DFT results

We ran r²SCAN on La diffusing by the vacancy mechanism in tetragonal titanium trialuminide (TiAl<sub>3</sub>) (I4/mmm) (Al-site substitutional–vacancy pair, vacancy also on the Al site) and found that its magnetic moment of La (in the lowest state) is 0.29 μB, its relaxation volume (in the lowest state) is 12.1 Å³, its shortest La-Ti distance (in the lowest state) is 2.70 Å and its shortest La-Al distance (in the lowest state) is 2.93 Å.